Simulation summary

ReB2-type tungsten diboride, (11-20) surface / r²SCAN / WF: 4.34 eV
Fe5 Mn1 Si4 in C2/m, (010) surface / r²SCAN / WF: 4.64 eV
half-Heusler NbRuSb in F-43m, (110) surface / r²SCAN / WF: 4.17 eV
ordered Hf0.5Ti0.5WC2 in P-3m1, (10-10) surface / r²SCAN / WF: 4.03 eV
NiPdSb2 in P-3m1, (01-12) surface, no spin / r²SCAN+rVV10 / WF: 4.84 eV
Pt1 Sn1 Te1 in Pca21, (010) surface / r²SCAN / WF: 5.00 eV
La2RuIr3 in P-3m1, (01-11) surface / r²SCAN+rVV10 / WF: 3.34 eV
In3 Se2 in R-3m, (01-15) surface / r²SCAN+rVV10 / WF: 4.20 eV
B1 Ge3 Hf5 in P63/mcm, (21-30) surface / GGA-PBEsol / WF: 4.40 eV
As2 Cu2 Zr1 in P-3m1, (01-11) surface / r²SCAN / WF: 4.29 eV
Co1 Hf1 P1 in Pnma, (210) surface, spin-restricted / r²SCAN+rVV10 / WF: 4.09 eV
FeCoP in Pnma, (210) surface / r²SCAN / WF: 4.75 eV
Hf1 N3 Sc2 in P4/nmm, (111) surface / r²SCAN / WF: 2.29 eV
MoB2 (molybdenum diboride) in R-3m, (20-25) surface / r²SCAN / WF: 4.26 eV
Mo2 Ta1 W2 in I4/mmm, (112) surface / r²SCAN / WF: 4.14 eV
Al1 B3 N1 Sn1 Ti4 in P-6m2, (0001) surface / r²SCAN / WF: 4.81 eV
rock-salt ScSb in Fm-3m, (100) surface / r²SCAN / WF: 4.28 eV
Au9 Ga24 La4 in C2/m, (010) surface / GGA-PBEsol / WF: 3.92 eV
Tl2Mn2O7 in Fd-3m, (110) surface / r²SCAN / WF: 6.23 eV
Hf1 Ir2 Y1 in Fm-3m, (211) surface / r²SCAN / WF: 3.48 eV
Co3 Fe1 Mn4 in Immm, (013) surface / r²SCAN / WF: 3.79 eV
Li2Zr5N6 in R-3m, (0001) surface / r²SCAN / WF: 2.40 eV
Ba3B2N4 (barium nitridoborate) in Pm-3m, (211) surface / r²SCAN / WF: 3.81 eV
Nb5Se4 in I4/m, (310) surface / r²SCAN / WF: 3.89 eV
Al2 Ni1 O1 in P-4m2, (001) surface / r²SCAN / WF: 8.68 eV
N1 Zr2 in P42/mnm, (211) surface / r²SCAN / WF: 3.15 eV
CuAl2-type iron distannide, (112) surface / r²SCAN / WF: 4.22 eV
H2 K2 N1 in C2, (10-1) surface / r²SCAN+rVV10 / WF: 1.96 eV
Nb1 Pd2 in I4/mmm, (001) surface / r²SCAN / WF: 5.02 eV
Dy3 Ga3 Ru1 in C2/m, (20-1) surface / r²SCAN / WF: 2.99 eV
Os1 Re3 Sc2 in P63/mmc, (11-20) surface / r²SCAN / WF: 4.13 eV
Al9 Co3 Sc2 in C2/c, (100) surface, spin-restricted / r²SCAN / WF: 4.41 eV